According to r2SCAN, the (101) face of zirconium dioxide (No. 137) (11.8 Å film) has an ionization potential (IP) of 7.1 eV.
At the LDA level, the (111) surface of diamond-cubic Ge (Fd-3m) (16.4 Å film, hydrogen-capped) shows an ionization potential (IP) of 3.9 eV.
According to HSE06@PBE, a two-dimensional (2D) nanosheet of 3R-indium monoselenide (1 layer) has an ionization potential (IP) of 6.4 eV.
At the PBEsol level, the (112̄0) face of GeSiCSn (No. 156) (3.7 Å film) shows an ionization potential (IP) of 4.8 eV.
According to HSE06@PBE, the (010) face of lanthanum yttrium oxide (No. 11) (3.7 Å film) has an ionization potential (IP) of 5.7 eV.
At the LDA level, a two-dimensional (2D) nanosheet of BiSbSeTe₂ (No. 160) (1 layer) (remark: doubtful) shows an ionization potential (IP) of 5.4 eV.
At the HSE06@PBE level, the (110) face of SnPb₂S₃ (No. 139) (11.9 Å film) shows an ionization potential (IP) of 4.7 eV.
According to PBE+D3(BJ), the (112̄0) face of CuPt-ordered Ga₂PAs (No. 160) (7.8 Å film) has an ionization potential (IP) of 5.1 eV.
At the PBE level, the (110) surface of zinc-blende GaAs (F-43m) (4.0 Å film) shows an ionization potential (IP) of 5.2 eV. Experimentally, it has an ionisation energy of 5.47 eV ((110) face, 300 K, photoelectric threshold).
According to HSE03, a two-dimensional (2D) nanosheet of InGa₇Se₅S₃ has an ionization potential (IP) of 6.3 eV.
At the r2SCAN level, the (111) face of cubic silver(I) oxide (No. 224) (10.9 Å film) shows an ionization potential (IP) of 5.1 eV.
At the r2SCAN level, a two-dimensional (2D) nanosheet of MoSeTe (No. 186) (2 layers) (remark: doubtful) shows an ionization potential (IP) of 4.2 eV.
According to PBEsol, the (110) face of HfTiSi₄ (No. 22) (6.3 Å film) has an ionization potential (IP) of 4.1 eV.
At the PBEsol level, the (001) face of scandium aluminate (No. 12) (19.2 Å film) shows an ionization potential (IP) of 6.1 eV.
At the PBE level, the (11-20) surface of Ca2Zn2S3Se (P3m1) (4.2 Å film) shows an ionization potential (IP) of 5.6 eV.
According to LDA, a sheet of Pb2SnO3 (P21/m) (1 layer) has an ionization potential (IP) of 4.5 eV.
According to HSE06, a two-dimensional (2D) nanosheet of vanadyl molybdate (No. 85) (2 layers) (remark: doubtful: this k-mesh is coarse for a metal) has an ionization potential (IP) of 7.9 eV.
At the rev-vdW-DF2 level, a two-dimensional (2D) nanosheet of GeBiSbTe₄ (No. 8) (1 layer) (remark: doubtful) shows an ionization potential (IP) of 5.4 eV.
According to PBEsol+D3(BJ), the (11-20) surface of Mg2SSe (R3m) (10.3 Å film) has an ionization potential (IP) of 6.1 eV.
According to PBEsol, a sheet of BiOBr has an ionization potential (IP) of 7.2 eV.
At the PBEsol level, the (112̄0) face of In₂GaAl₂As₅ (No. 160) (8.3 Å film) shows an ionization potential (IP) of 5.1 eV.
At the PBE level, the (112̄0) face of In₂NAs (No. 156) (7.9 Å film) shows an ionization potential (IP) of 4.9 eV.
At the PBE+D3(BJ) level, the (110) face of rock-salt lithium chloride (3.6 Å film) shows an ionization potential (IP) of 7.0 eV.
At the HSE06 level, a sheet of SnO shows an ionization potential (IP) of 6.0 eV.